double perovskite CrO6Sr2W by r²SCAN → net spin moment 0.20 μB per atom
F5RbTc [No. 15] by r2SCAN+rVV10 → maximum local moment m_max 1.66 μB, spontaneous magnetization 0.00 T, min(E_non-FM) − E_FM -12.6 meV per magnetic atom
Pt3SiY2 [No. 7] by r²SCAN → volume 19.2 Å³/atom
PtAuIn3Al [P4/nmm] by r²SCAN → volume 21.4 Å³/atom